Computed values

α-cristobalite SiO₂(101) at a hydroxyl coverage of 4.9 nm⁻² (one OH per silanol Si), reaction Ta-O-H* + SiCl4 → Ta-O-SiCl3* + HCl (next cycle's ligand exchange; following O-H* + TaCl5 → O-TaCl4* + HCl and then O-TaCl4* + H2O → O-TaCl3(OH)* + HCl and then O-TaCl3(OH)* + H2O → O-TaCl2(OH)2* + HCl and then O-TaCl2(OH)2* + H2O → O-TaCl(OH)3* + HCl and then O-TaCl(OH)3* + H2O → O-Ta(OH)4* + HCl; the grafted Ta is bonded to one O and one OH of the surface), calculated in a cell of 1.63 square nanometers by rev-vdW-DF2//r2SCAN+rVV10 (remark: r2SCAN+rVV10 missed its lab check on barriers) => highest minimum-to-saddle barrier 0.54 eV, transition-state energy relative to the separated reactants 0.02 eV, reverse barrier, transition-state energy minus that of an intermediate 1.21 eV, overall E_a (max. rise from any state to a later state, incl. desorption) 0.84 eV